tetragonal La₂NBi(100) slab [P4/nmm], 7.2 Å thick film; r²SCAN; WF 2.86 eV
trigonal scandium cobalt zinc germanide (ScCo₂ZnGe₂) [P3̄m1], Cd_Zn, 1 in every 6 substituted; HSE06; mean density of states in a window of roughly ±0.4 eV centred on EF 0.434 states/eV per atom
monoclinic Ag₅Pd₃ intermetallic [C2/m]; r²SCAN+D3(BJ)-ATM; mean density of states in a window of roughly ±0.4 eV centred on EF 0.354 states/eV per atom
tetragonal strontium zinc aluminum silicide (SrZn₂AlSi) [I4mm], neutral V_Al, 25-atom host supercell; r²SCAN; mean density of states in a window of roughly ±0.4 eV centred on EF 0.308 states/eV per atom